DFT results

Calculations on CoPt5 (space group P-62m, #189) with HISS yield a magnetic moment per atom of 0.82 μB/atom.

Calculations on Al7BSb8 (space group Imm2, #44) with DFT-HSE06 yield a formation energy per atom of -0.06 eV atom⁻¹.

Calculations on the As_Se defect (site 6 of 6) in Se6SnTaTi (space group P3m1, #156) (1 in every 24 substituted) with HSE06+D3(BJ) (remark: doubtful) yield a substitutional energy of 1.16 eV.

Calculations on the (001) facet of La2O6SnSr (space group P2_1/c, #14) (6.0 Å slab) with N12-SX yield an E_vac − E_VBM of 6.07 eV.

Calculations on AgO4Ru (space group C2/c, #15) with DFT-PBEsol yield an average DOS within approximately ±0.4 eV of the Fermi level of 0.499 states/eV per atom.

Calculations on the (100) facet of Ag3CoCu2 (space group C2/m, #12) (4.1 Å slab) with PBEsol+SOC yield an average DOS within approximately ±0.2 eV of the Fermi level of 0.818 states/eV per atom, a max. atomic spin moment ms of 1.682 Bohr magnetons and a largest absolute orbital contribution to an atom's magnetic moment of 0.157 Bohr magnetons.

Calculations on ReB2-type B2W with DFT-r2SCAN yield an average DOS within approximately ±0.4 eV of the Fermi level of 0.123 states/eV per atom.

Calculations on C2Cr3Mo (space group Fmm2, #42) with SevenNet-l3i5 (machine-learned potential) yield a shear modulus (VRH average) of 108.1 GPa, a VRH-averaged elastic modulus E of 288.3 GPa, a frequency of the highest optical mode at Γ in the computed cell of 558.6 cm-1, an E_mix (ref. Cr2C and Mo2C, both I4/mcm) of 75.48 meV/atom, a νH of 0.333 and an isotropic aggregate VP of 7.428 km/s.

Calculations on the (010) facet of arsenopyrite-type AsFeSe (11.6 Å slab) with DFT (LDA) (remark: doubtful: it includes the strain energy of another functional's geometry) yield a surface energy per unit area of 1.44 J/m2.

With DFT-PBEsol, we obtain for the Bi_Ni defect in HfNi2Si2 (space group I4/mmm, #139) (10% Bi doping) an average DOS within approximately ±0.4 eV of the Fermi level of 0.418 states/eV per atom.

Calculations on F6LiRbRu (space group P312, #149) with DFT-HSE06 yield a max. atomic spin moment ms of 1.220 Bohr magnetons.

With DFT-PBEsol, we obtain for the (110) facet of Ba2CaSr (space group P4mm, #99) (13.5 Å slab) a workfunction of 2.55 eV.

Calculations on the Pb_Al defect in Ag3Al (space group C2/m, #12) (1 in every 8 substituted) with DFT-PBEsol yield a substitutional energy of 1.03 eV.

Calculations on the (111) surface of L12 TaRh3 (space group Pm-3m) (13.3 Å film) with DFT-HSE06 yield a workfunction of 4.82 eV.

With DFT-PBEsol, we obtain for the (100) facet of AsFe2NSr (space group Cmcm, #63) (5.8 Å slab) a magnetic moment per atom of 0.26 μB/atom.

With DFT-HSE06, we obtain for the Vac_Tl^{×} defect (site 1 of 2) in BiS4ScTl2 (space group P2/m, #10) (32-atom simulation cell) a calculated widest DOS gap near the Fermi level EF of 1.258 eV and a calculated HOMO-LUMO gap of 0.000 eV.